Crystal; System; Functional; Remark; Result
uncovered (111) face of CoSi2 with a terminal silicon–cobalt–silicon trilayer; S atom (bonded to H and C, and to Co of the surface) of intact adsorbed EtSH, surface coverage 0.91 nm⁻²; PBEsol ΔSCF on r²SCAN+rVV10 geometries; not checked against measurements; core-level S 2p3/2 binding-energy shift (relative to S bonded to H and C in gaseous EtSH, after adding the adsorbate-free surface's work function) -0.44 eV
adsorbed CO on clean GaAs(110); 0.74 intact molecules per nm²; r²SCAN+rVV10; -; "shortest adsorbate–surface C–Ga distance 2.17 Å; maximum adsorption-induced C–O bond length change 0.000 Å"